First-principles data

Calculations on the reaction Ti(N(CH3)2)* → Ti* + N(CH3)2* on Si-terminated TiSi(210) (axes b < c < a) with optB88-vdW//rev-vdW-DF2 (remark: the same calculation in rev-vdW-DF2 missed its lab check) yield an E_a from the adsorbed reactant of 1.11 eV.